DFT results

At the DFT (LDA) level, Hf3VN4 (R-3m) shows a mean density of states in a window of roughly ±0.4 eV centred on E_F of 0.439 states/eV per atom.
According to HISS, a NaLi2LaP2(11-20) slab (#164) (film 10.7 angstroms in thickness) has an ionisation energy of 4.26 eV.
At the hybrid DFT (HSE06) level, the (110) surface of Y2CoZn (P4/mmm) (9.6 Å film) (remark: doubtful) shows an electron work function of 3.31 eV.
According to DFT (PBEsol), the (110) surface of Co4ZnGa3 (P4/mmm) (10.0 Å film) has an electron work function of 4.94 eV.